With ωB97X-D3(BJ), we obtain for the complex of TiCl₄ with atomic hydrogen that precedes the gas-phase abstraction yielding TiCl₃ and HCl (spin-1/2 state) an entropy relative to the separated reactants at 298 K and 1 bar of -55.3 J/(mol K), a sum of Hirshfeld charges on the atoms of the first reactant of -0.02 e and a net spin population on the first reactant fragment of 0.04.

With ωB97X-D3(BJ), we obtain for the reactant complex of the gas-phase reaction Hf(CH3O)3Cp + Si(NH2)4 → Hf(NHSi(NH2)3)(CH3O)2Cp + CH3OH (singlet; second reactant: a molecular model of an amino group; surface modeled: silicon nitride) an entropy relative to the separated reactants at 298 K and 1 bar of -212.5 J/(mol K), a hafnium–nitrogen interatomic distance for the additional bond joining the reactants of 2.45 Å, a Hf-N Mayer bond order (extra bond between the reactants) of 0.34 and a sum of Hirshfeld charges on the atoms of the first reactant of -0.34 e.

With ωB97X-D3(BJ), we obtain for the reactant complex of the gas-phase ligand exchange Pt(CH3)2(cod) + AlH3 → PtH(CH3)(cod) + AlH2(CH3) (singlet; cod: 1,5-cyclooctadiene) an entropy relative to the separated reactants at 298 K and 1 bar of -148.5 J/(mol K), a platinum–aluminum interatomic distance for the additional bond joining the reactants of 2.63 Å, a Pt-Al Mayer bond order (extra bond between the reactants) of 0.42 and a sum of Hirshfeld charges on the atoms of the first reactant of 0.34 e.

Calculations on the MoO₂Br₂···Si(OH)(OSiH₃)₃ reactant complex on the gas-phase pathway to MoO₂(OH)Br + SiBr(OSiH₃)₃ (singlet; second reactant: a molecular model of a lone silanol; surface modeled: silica) with ωB97X-D3(BJ) yield an entropy relative to the separated reactants at 298 K and 1 bar of -200.7 J/(mol K) and a sum of Hirshfeld charges on the atoms of the first reactant of -0.02 e.

Calculations on the product complex of the gas-phase ligand exchange Al(CH3)2Cl + Zn(C2H5)2 → Al(C2H5)(CH3)Cl + Zn(C2H5)(CH3) (singlet) with ωB97X-D3(BJ) yield an entropy relative to the separated reactants at 298 K and 1 bar of -181.1 J/(mol K), a chlorine–zinc interatomic distance for the additional bond joining the reactants of 2.46 Å, a Cl-Zn Mayer bond order (extra bond between the reactants) of 0.43 and a sum of Hirshfeld charges on the atoms of the first reactant of -0.07 e.

Calculations on the reactant complex of the gas-phase reaction HfCp2Cl2 + Si(OH)2(OSiH3)2 → Hf(OSi(OH)(OSiH3)2)Cp2Cl + HCl (singlet; second reactant: a molecular model of a geminal silanol; surface modeled: silica) with ωB97X-D3(BJ) yield an entropy relative to the separated reactants at 298 K and 1 bar of -199.8 J/(mol K) and a sum of Hirshfeld charges on the atoms of the first reactant of 0.08 e.

With ωB97X-D3(BJ), we obtain for the product complex of the gas-phase protolysis CoCp(CO)2 + HCOOH → Co(HCOO)(CO)2 + CpH (singlet spin state) an entropy relative to the separated reactants at 298 K and 1 bar of -186.1 J/(mol K) and a sum of Hirshfeld charges on the atoms of the first reactant of 0.35 e.

Calculations on an intermediate of the gas-phase ligand exchange Al(C2H5)3 + Al(CH3)3 → Al(C2H5)2(CH3) + Al(C2H5)(CH3)2 (singlet, with both the old and the new bonds) with ωB97X-D3(BJ) yield an entropy relative to the separated reactants at 298 K and 1 bar of -208.9 J/(mol K), a length of the additional Al–Al bond between the two reactants of 2.54 Å, a bond order from Mayer analysis of the extra Al···Al contact between the two reacting species of 0.22 and a sum of Hirshfeld charges on the atoms of the first reactant of 0.01 e.

Calculations on an intermediate in the gas-phase exchange of ligands between Al(CH₃)₂Cl and AlH₃ to give AlH(CH₃)Cl and AlH₂(CH₃) (S = 0, new bonds formed and old bonds not yet broken) with ωB97X-D3(BJ) yield an entropy relative to the separated reactants at 298 K and 1 bar of -157.6 J/(mol K), a length of the additional Al–Al bond between the two reactants of 2.56 Å, a bond order from Mayer analysis of the extra Al···Al contact between the two reacting species of 0.31 and a sum of Hirshfeld charges on the atoms of the first reactant of 0.04 e.

Calculations on an intermediate in the gas-phase exchange of ligands between Rh(CH₂CHCH₂)₃ and Al(C₂H₅)₃ to give Rh(CH₂CHCH₂)₂(C₂H₅) and Al(CH₂CHCH₂)(C₂H₅)₂ (S = 0, new bonds formed and old bonds not yet broken) with ωB97X-D3(BJ) yield an entropy relative to the separated reactants at 298 K and 1 bar of -221.0 J/(mol K), a rhodium–aluminum interatomic distance for the additional bond joining the reactants of 2.49 Å, a Rh-Al Mayer bond order (extra bond between the reactants) of 0.33, a hydrogen–aluminum interatomic distance for the additional bond joining the reactants of 2.17 Å, a H-Al Mayer bond order (extra bond between the reactants) of 0.12 and a sum of Hirshfeld charges on the atoms of the first reactant of 0.15 e.

Calculations on the initial complex of Rh(CH₂CHCH₂)(CO)₂ with AlH₃ on the gas-phase ligand-exchange pathway to RhH(CO)₂ + AlH₂(CH₂CHCH₂) (singlet spin state) with ωB97X-D3(BJ) yield an entropy relative to the separated reactants at 298 K and 1 bar of -148.0 J/(mol K), a rhodium–aluminum interatomic distance for the additional bond joining the reactants of 2.59 Å, a Rh-Al Mayer bond order (extra bond between the reactants) of 0.42 and a sum of Hirshfeld charges on the atoms of the first reactant of 0.35 e.

Calculations on the precursor complex for the gas-phase MoOCl₃ + SiCl₂ → MoO(SiCl₃)Cl₂ insertion (spin-1/2 state) with ωB97X-D3(BJ) yield an entropy relative to the separated reactants at 298 K and 1 bar of -189.9 J/(mol K), a molybdenum–chlorine interatomic distance for the additional bond joining the reactants of 2.44 Å, a Mo-Cl Mayer bond order (extra bond between the reactants) of 0.62, a sum of Hirshfeld charges on the atoms of the first reactant of -0.01 e and a net spin population on the first reactant fragment of 0.96.

Calculations on the product complex of the gas-phase silylation Cu(Me-amd) + SiH4 → Cu(SiH3) + HMe-amd (singlet; HMe-amd: N,N'-dimethylacetamidine, Me-amd: N,N'-dimethylacetamidinate) with ωB97X-D3(BJ) yield an entropy relative to the separated reactants at 298 K and 1 bar of -136.8 J/(mol K) and a sum of Hirshfeld charges on the atoms of the first reactant of 0.27 e.

Calculations on the product complex of the gas-phase abstraction Ni(dmap)2 + OH → Ni(CH3N(CH3)CH2C(CH3)O)(dmap) + H2O (doublet; dmap: 1-dimethylamino-2-propoxide) with ωB97X-D3(BJ) yield an entropy relative to the separated reactants at 298 K and 1 bar of -92.4 J/(mol K), a sum of Hirshfeld charges on the atoms of the first reactant of 0.22 e and a net spin population on the first reactant fragment of 1.00.

With ωB97X-D3(BJ), we obtain for the initial complex of Rh(CH₂CHCH₂)₃ with AlH₃ on the gas-phase ligand-exchange pathway to RhH(CH₂CHCH₂)₂ + AlH₂(CH₂CHCH₂) (singlet spin state) an entropy relative to the separated reactants at 298 K and 1 bar of -175.3 J/(mol K), a rhodium–aluminum interatomic distance for the additional bond joining the reactants of 2.70 Å, a Rh-Al Mayer bond order (extra bond between the reactants) of 0.32 and a sum of Hirshfeld charges on the atoms of the first reactant of 0.40 e.

With ωB97X-D3(BJ), we obtain for the reactant complex of the gas-phase reaction Hf(CH3O)3Cp + cyclo[OSiH2OSiH2OSiH2] → Hf(OSiH2OSiH2OSiH2OCH3)(CH3O)2Cp (singlet; second reactant: a molecular model of a siloxane ring of three Si; surface modeled: silica) an entropy relative to the separated reactants at 298 K and 1 bar of -211.0 J/(mol K), an oxygen–silicon interatomic distance for the additional bond joining the reactants of 2.12 Å, an O-Si Mayer bond order (extra bond between the reactants) of 0.32 and a sum of Hirshfeld charges on the atoms of the first reactant of 0.26 e.